CsLiBe2I3BrCl2 in P1, #1 by GW (G0W0 from r2SCAN) -> calculated band gap E_g 6.7 eV
Y3Pd7Au2 in P2/m by r2SCAN+rVV10 -> calculated band gap E_g 0.0 eV
GeTe2 in I41/acd, #142 by HSE06 -> calculated band gap E_g 1.3 eV [observed: GeTe2 (amorphous): optical gap = 0.85 eV (film, as-deposited by vacuum evaporation, Tauc plot)]
MgBeSe2 in I-42d by r2SCAN+rVV10 -> calculated band gap E_g 3.2 eV